* Na2CaO2 [Cc]: DD-r2SCANH excess of the smallest direct bandgap over the fundamental bandgap at the DD-r2SCANH level 0.11 eV
* CsCl5 [I4/mmm]: DD-r2SCANH with spin-orbit coupling excess of the smallest direct bandgap over the fundamental bandgap at the DD-r2SCANH level 0.00 eV
* BeP2O6 [C2/m]: DD-r2SCANH excess of the smallest direct bandgap over the fundamental bandgap at the DD-r2SCANH level 0.00 eV
* K3AlF6 [Fm-3m]: DD-r2SCANH excess of the smallest direct bandgap over the fundamental bandgap at the DD-r2SCANH level 0.00 eV